Within DFT (r2SCAN), O at the coincidence interface of Cu(111) with Mo(110) (one solute atom per 1.11 nm², matched at 10:8 surface cells, rotated by 5.3°, Mo strained by 0.3% and -1.7%) (remark: not checked against measurements; an idealized interface, with no sites tried inside the Mo; the conductor would break within itself first) is found to have a free-surface segregation energy from an interstitial site in bulk Cu (negative if bound) (solute on the Mo fracture surface) of -4.32 eV.
N at the Cu(111)/Ti(0001) coincidence interface (one solute atom per 0.66 nm², with Ti strained -0.6% and -0.6% to fit a 4:3 surface-cell match at 30° rotation) was studied in DFT (r2SCAN) (remark: not checked against measurements; an idealized interface, with no sites tried inside the Ti; a lower, rearranged form isn't counted; the conductor would break within itself first), where its free-surface segregation energy from an interstitial site in bulk Cu (negative if bound) (solute on the Ti fracture surface) equals -4.90 eV.